Computed values

crystal & symmetry & system & method & remark & result \\
\hline
α-quartz SiO$_2$ & - & C–Al defect pair (C$_{Si}$–Al$_{Si}$), charge 0, spin 1/2, about C1 symmetry, nucleus: O with 1 Si at 1.66 Å, with the most spin & r2SCAN on HSE06 geometries & in a test radical the isotropic part was over 25% off the all-electron value & isotropic ¹⁷O hyperfine constant A$_{iso}$ -93.0 MHz; anisotropic part b of the ¹⁷O hyperfine interaction (A∥ = a$_{iso}$ + 2b) -132 MHz \\
the aqueous equilibrium [TiF2(H2O)4]²⁺ + F⁻ ⇌ [TiF3(H2O)3]⁺ + H2O & - & - & ωB97M-V/SMD//B3LYP-D4 with 12 explicit outer waters plus a DLPNO-CCSD(T) correction found without them & the same calculation in ωB97M-V/SMD missed its lab check; the method's mean absolute error on like measurements is 2.3 log units & log K for binding at 25 °C 8.4 \\
CH$_2$NH* dissociation into CH$_2$* and NH* on Ru(10$\bar{1}$1) & - & - & harmonic transition-state theory on rev-vdW-DF2 & this method missed its lab check on barriers & log10 k$_f$(200 °C) in s⁻¹ 0.9; log10 k$_f$(300 °C) in s⁻¹ 3.2; log10 k$_f$(400 °C) in s⁻¹ 4.8; lg(k$_{rev}$/s⁻¹) at 300 °C, site-normalised, unit coverages -4.5; log10 of the probability of reaction per surface impingement from the gas at 300 °C 0.0 \\
am-HfO$_2$ with a surface OH concentration of 6.7 per nm² & - & C atom (bonded to 2 H, O and C) of intact adsorbed BuOH, adsorbed at a surface density of 0.84 × 10¹⁴ per cm² & r2SCAN on r2SCAN+rVV10 geometries & one small patch, and a learned potential made the glass & Q$_{Bader}$ of C (ground state) 0.51 e; q$_{Bader}$(C) with the core hole (hole charge included) -0.58 e; Bader electron gain ΔN of the adsorbate in response to core ionization (overestimates the transferred charge) 0.14 \\
amorphous Al$_2$O$_3$ surface model (OH coverage = 7.2 nm⁻²) & - & band of the rock of CH3 bonded to Si (the higher in wavenumber of 2 such; 3 modes per cell) at the reacting site after the step O-H* + SiMe3(NMe2) → O-SiMe3* + HNMe2, 1.1 nm² supercell & r2SCAN+rVV10 & not checked against measurements; one small patch, and a learned potential made the glass; the product may have lower forms & integrated IR absorption intensity per cell, polarised along the surface normal 67 km/mol \\
diamond cubic Si & Fd-3m & B on Si's site next to N on Si's site, charge -1, C3v symmetry, atom: the defect's N, with 3 Si as neighbours & r2SCAN & - & Einstein wavenumber ν̃_E in the stiffest direction with the remaining atoms held fixed 610 cm⁻¹; Einstein wavenumber along the intermediate principal axis (all other atoms fixed) 606 cm⁻¹; Einstein wavenumber along the softest principal axis (all other atoms fixed) 327 cm⁻¹ \\
decomposition of chemisorbed or physisorbed CH$_3$CHNCH$_3$ to surface-bound CH$_3$CNCH$_3$ and H on Al/Ni-terminated NiAl(110) & - & - & harmonic transition-state theory on rev-vdW-DF2 & this method missed its lab check on barriers & log10 k$_f$(200 °C) in s⁻¹ 7.3; log10 k$_f$(300 °C) in s⁻¹ 7.9; log10 k$_f$(400 °C) in s⁻¹ 8.4; lg(k$_{rev}$/s⁻¹) at 300 °C, site-normalised, unit coverages 7.2; log10 of the probability of reaction per surface impingement from the gas at 300 °C -0.5 \\
wurtzite CdSe & P63mc & Sn on Cd's site & DD-RSH-CAM & - & d$_{min}$(Sn–Se), q = +2 2.54 Å; tin displacement from the lattice site in the +2 charge state 0.01 Å; d$_{min}$(Sn–Se), q = +1 2.68 Å; tin displacement from the lattice site in the +1 charge state 0.02 Å \\